DFT results

With rev-vdW-DF2, we obtain for AlB5N6 (Amm2, #38) (at 1 gigapascals) a lattice parameter along the a axis of 6.260 Å, a length of lattice vector b of 2.592 Å, a unit-cell edge length c of 13.76 Å, a theoretical density of 2.455 g/cm³ and a mean NN distance of 1.476 Å. Calculations on NaYBi6 (P4/mmm) (-2% biaxial strain in the (001) plane) with revPBE (remark: doubtful: it relaxed to a cell whose proportions differ from the given one's by over 8%) yield a mean atomic volume of 32 Å^3/atom. With DFT (PBE), we obtain for WMoS3Se (P3m1) a theoretical band gap Eg of 0.7 eV. Calculations on Mg2AgBiO4 (Pmc21) with MACE-MPA-0 (machine-learned potential) yield a formation energy per atom of -1.6 eV per atom. With DFT (PBE), we obtain for Al4As3P (P-43m, #215) (remark: without LO-TO splitting) a highest optical phonon frequency at Γ of 385 cm^-1. Calculations on a 2D sheet of Hf3TiSSe7 (in-plane εxx = εyy = +2%) with LAK yield a theoretical band gap Eg of 0.7 eV. With DFT-LDA, we obtain for MnFeGe (P6_3/mmc, #194) (biaxially strained by -0.5% in the (0001) plane) a DOS within ~0.2 eV of EF of 0.783 states/eV per atom, a spin polarization around the Fermi energy of 3.16 %, a maximum spin magnetic moment on a single atom of 2.000 μ_B, an E_strain of 1.065 meV per atom and a mean in-plane stress (negative in compression) of -2.849 GPa. With DFT (PBEsol), we obtain for a sheet of HfZrSn2Se8 a lattice parameter along the a axis of 7.475 Å, a length of lattice vector b of 13.26 Å, a mean NN distance of 2.675 Å, a height difference Δz between the highest and lowest atoms of 3.175 Å, a shortest Se–X distance (X in the first shell) of 2.658 Å and a longest Se bond length in the first coordination shell of 2.768 Å. Calculations on NbWS2Se2 (P-6m2, #187) (uniaxial [11-20] strain of -1.5%) with PBE+D3(BJ) yield a mean atomic volume of 19 Å^3/atom. With DFT (PBEsol), we obtain for AuCuHg2Si2 (F222) (at 15 GPa) a lattice parameter along the a axis of 5.121 Å, a length of lattice vector b of 8.024 Å, a unit-cell edge length c of 9.244 Å, a theoretical density of 12.55 g/cm³, a mean NN distance of 2.581 Å and a shortest Au–X distance (X in the first shell) of 2.560 Å. With PET-OMat-S (machine-learned potential), we obtain for monoclinic GaAlO3 (C2/m) (-1% biaxial strain in the (001) plane) a mean atomic volume of 10 Å^3/atom. With PET-OMat-S (machine-learned potential), we obtain for Al3NP2 (P3m1, #156) (lattice fixed to that of Ga3NP2) a lowest optical phonon frequency at Γ (imaginary shown as negative) of 94.66 cm^-1.